{"compound": "NaVO2F2", "space_group": "P21", "method": "MS-B86bl", "calculated maximum gap around the Fermi energy [eV]": 2.766, "calculated HOMO-LUMO gap [eV]": 2.766}
{"compound": "Sc3Cu2Al", "space_group": "P4/mmm", "system": "(101) surface, 9.2 Å film", "method": "WC", "work function [eV]": 2.98}
{"compound": "PtNiCuAl", "space_group": "Pmmm", "system": "neutral Cu vacancy, 32-atom cell", "method": "r²SCAN", "mean outward displacement of first-shell atoms from the defect site [Å]": -0.031, "maximum atomic displacement in the host lattice [Å]": 0.052}
{"compound": "triclinic ZnIn2SSe3", "space_group": "P1", "system": "neutral S-site vacancy, 35-atom cell, from the pure elements", "method": "optB88-vdW", "remark": "doubtful: it includes the strain energy of another functional's geometry", "formation energy E_f [eV]": 2.18}
{"compound": "rhombohedral In5N2PAs2", "space_group": "R3m", "system": "(11-20) surface plane, 7.9 Å film", "method": "r2SCAN+SOC", "calculated E_g (direct) [eV]": 0.745}
{"compound": "ScHfP2", "space_group": "R-3m", "system": "(10-10) surface, 6.4 Å film", "method": "r²SCAN", "work function [eV]": 4.05}
{"compound": "TiTa4Mo5", "space_group": "P4/mmm", "system": "(110) surface, 9.0 Å film", "method": "HISS", "work function [eV]": 4.86}
{"compound": "Ba2CuP2O8", "system": "(001) surface slab, about 13 Å thick, with S for the outermost O", "method": "HISS", "ionization energy [eV]": 7.59}
{"compound": "rhombohedral NiCu3Al", "space_group": "R3m", "system": "(11-20) surface plane, 6.5 Å film", "method": "r²SCAN", "magnetization M [μ_B/atom]": 0.07}
{"compound": "monoclinic TaSn2S4Se2", "space_group": "Cm", "method": "LDA", "DOS within ~0.2 eV of E_F [states/eV per atom]": 0.237}
{"compound": "trigonal Zr2O", "space_group": "P-3m1", "system": "(11-20) surface plane, 8.2 Å film", "method": "SevenNet-l3i5 (machine-learned potential)", "surface energy [J/m²]": 0.85}
{"compound": "4H-SiC", "space_group": "P63mc", "method": "PBEsol", "calculated band-gap energy [eV]": 2.12, "experimental value": "band gap 3.25 eV (4H, indirect)"}